| Crystal | Space group | Case | Method | Remark | Result |
|---|---|---|---|---|---|
| W (wolfram) | Im-3m | free-standing [100] nanowire (d = 0.76 nm), 9 atoms per repeat | PBEsol on rescaled r²SCAN geometries | not checked against measurements | excess energy with respect to bulk at 0 K 1.971 eV per atom; excess energy normalized by the nominal surface area at 0 K 3.79 J m-2 |
| PtAl | P213 | free-standing 1.18 nm diameter [111] nanowire, 64 atoms per repeat, as Al32Pt32 | PBEsol on rescaled r²SCAN geometries | not checked against measurements | excess energy with respect to bulk at 0 K 0.664 eV per atom; excess energy normalized by the nominal surface area at 0 K 2.18 J m-2 |
| Ir (iridium) | Fm-3m | free-standing (111) nanofilm (thickness 1.11 nm), 5 atomic layers | r²SCAN | not checked against measurements | excess energy with respect to bulk at 0 K 0.401 eV per atom; excess energy normalized by the nominal surface area at 0 K 2.50 J m-2 |
| IrAl | Pm-3m | free-standing [100] nanowire (d = 0.83 nm), 12 atoms per repeat, as Al6Ir6 | PBEsol on rescaled r²SCAN geometries | not checked against measurements | excess energy with respect to bulk at 0 K 1.074 eV per atom; excess energy normalized by the nominal surface area at 0 K 2.66 J m-2 |
| NiSi (nickel monosilicide) | Pnma | free-standing [001] nanowire (d = 1.26 nm), 58 atoms per repeat, as Ni29Si29 | PBEsol on rescaled r²SCAN geometries | not checked against measurements; partly reconstructed from the ideal cut | excess energy with respect to bulk at 0 K 0.509 eV per atom; excess energy normalized by the nominal surface area at 0 K 2.16 J m-2 |
| Pt (platinum) | Fm-3m | free-standing (111) nanofilm (thickness 0.9 nm), 4 atomic layers | RPBE on rescaled PBEsol geometries | not checked against measurements | excess energy with respect to bulk at 0 K 0.271 eV per atom; excess energy normalized by the nominal surface area at 0 K 1.26 J m-2 |
| Al3Sc (scandium trialuminide) | Pm-3m | free-standing (100) nanofilm (thickness 1.84 nm), 9 atomic layers, both faces Al-terminated | RPBE on rescaled r²SCAN geometries | not checked against measurements | excess energy with respect to bulk at 0 K with metallic aluminum as the reference for surplus atoms 0.130 eV per atom; excess energy per unit nominal surface area at 0 K with metallic aluminum as the reference for surplus atoms 1.09 J m-2 |
| CuAl2 (copper dialuminide) | I4/mcm | free-standing [001] nanowire (d = 1.72 nm), 78 atoms per repeat, as Al52Cu26 | PBEsol on rescaled r²SCAN geometries | not checked against measurements | excess energy with respect to bulk at 0 K 0.311 eV per atom; excess energy normalized by the nominal surface area at 0 K 1.49 J m-2 |
| MoP (molybdenum monophosphide) | P-6m2 | free-standing [0001] nanowire (d = 1.56 nm), 42 atoms per repeat, as Mo21P21 | r²SCAN | not checked against measurements; magnetic here, unlike the bulk, perhaps spuriously | excess energy with respect to bulk at 0 K 0.553 eV per atom; excess energy normalized by the nominal surface area at 0 K 2.39 J m-2 |
| Co (cobalt metal) | Fm-3m | free-standing [111] nanowire (d = 0.56 nm), 14 atoms per repeat | PBEsol | not checked against measurements | excess energy with respect to bulk at 0 K 1.467 eV per atom; excess energy normalized by the nominal surface area at 0 K 3.14 J m-2 |